- Ge<sub>3</sub>NiSr in I4mm, #107: GGA-PBEsol volume 18.6 Å³/atom